Simulation summary

* interface of Zn$_x$Cd$_{1-x}$S (x = 0.5) with AlP on a (110) GaAs$_{0.25}$P$_{0.75}$ substrate: HSE06+SOC ΔE$_v$ (Zn$_{0.5}$Cd$_{0.5}$S relative to AlP) -0.525 eV, calculated E$_g$(Zn$_{0.5}$Cd$_{0.5}$S) 2.57 eV, calculated E$_g$(AlP) 2.23 eV
* interface of In$_x$Ga$_{1-x}$As (x = 0.375) with In$_{0.4375}$Al$_{0.5625}$As$_{0.5}$P$_{0.5}$ on a (001) In$_{0.375}$Ga$_{0.625}$As substrate: HSE06+SOC ΔE$_v$ (In$_{0.375}$Ga$_{0.625}$As relative to In$_{0.4375}$Al$_{0.5625}$As$_{0.5}$P$_{0.5}$) 0.470 eV, calculated E$_g$(In$_{0.375}$Ga$_{0.625}$As) 0.743 eV
* AgSbO3/NaSbO3 on LaAl0.5Ga0.5O3(001): a dielectric-dependent hybrid+SOC ΔE$_v$ (AgSbO$_3$ relative to NaSbO$_3$) 1.53 eV, calculated E$_g$(AgSbO$_3$) 1.14 eV, calculated E$_g$(NaSbO$_3$) 3.76 eV
* interface of CaSnO$_3$ with Ba$_x$Pb$_{1-x}$SnO$_3$ (x = 0.5) on a (001) KTaO$_3$ substrate: a dielectric-dependent hybrid+SOC ΔE$_v$ (CaSnO$_3$ relative to Ba$_{0.5}$Pb$_{0.5}$SnO$_3$) -0.927 eV, calculated E$_g$(CaSnO$_3$) 4.83 eV, calculated E$_g$(Ba$_{0.5}$Pb$_{0.5}$SnO$_3$) 3.16 eV
* interface of In$_x$Ga$_{1-x}$N (x = 0.1875) with Al$_x$Ga$_{1-x}$N (x = 0.875) on a (10$\bar{1}$0) Al$_{0.1875}$Ga$_{0.8125}$N substrate: HSE06+SOC (remark: this method failed a lab check: barrier for holes) ΔE$_v$ (In$_{0.1875}$Ga$_{0.8125}$N relative to Al$_{0.875}$Ga$_{0.125}$N) 0.869 eV
* interface of GaN with In$_x$Al$_{1-x}$N (x = 0.125) on a (0001) GaN substrate: HSE06+SOC (remark: this method failed a lab check: barrier for holes) ΔE$_v$ (GaN relative to In$_{0.125}$Al$_{0.875}$N) 0.464 eV
* In0.4375Ga0.5625P/Ge on GaAs(110): HSE06+SOC ΔE$_v$ (In$_{0.4375}$Ga$_{0.5625}$P relative to Ge) -1.00 eV, calculated E$_g$(In$_{0.4375}$Ga$_{0.5625}$P) 1.94 eV, calculated E$_g$(Ge) 0.711 eV
* interface of SrSnO$_3$ with AgNbO$_3$ on a (001) NdScO$_3$ substrate: a dielectric-dependent hybrid+SOC ΔE$_v$ (SrSnO$_3$ relative to AgNbO$_3$) -1.41 eV, calculated E$_g$(SrSnO$_3$) 4.41 eV, calculated E$_g$(AgNbO$_3$) 2.22 eV
* interface of BiGaO$_3$ with NaSbO$_3$ on a (001) CaTiO$_3$ substrate: a dielectric-dependent hybrid+SOC ΔE$_v$ (BiGaO$_3$ relative to NaSbO$_3$) 1.91 eV, calculated E$_g$(BiGaO$_3$) 3.41 eV, calculated E$_g$(NaSbO$_3$) 3.94 eV
* interface of β-Ga$_2$O$_3$ with β-(Al$_x$Ga$_{1-x}$)$_2$O$_3$ (x = 0.625) on a (010) β-Ga$_2$O$_3$ substrate: a dielectric-dependent hybrid+SOC (remark: this method failed a lab check: barrier for holes) ΔE$_v$ (β-Ga$_2$O$_3$ relative to β-Al$_{1.25}$Ga$_{0.75}$O$_3$) 0.0565 eV
* interface of CaHfO$_3$ with AgNbO$_3$ on a (001) SrTiO$_3$ substrate: a dielectric-dependent hybrid+SOC ΔE$_v$ (CaHfO$_3$ relative to AgNbO$_3$) -1.24 eV, calculated E$_g$(CaHfO$_3$) 6.71 eV, calculated E$_g$(AgNbO$_3$) 2.18 eV
* InAs/In0.1875Al0.8125As0.5Sb0.5 on In0.75Al0.25As(001): HSE06+SOC ΔE$_v$ (InAs relative to In$_{0.1875}$Al$_{0.8125}$As$_{0.5}$Sb$_{0.5}$) 0.0533 eV, calculated E$_g$(InAs) 0.316 eV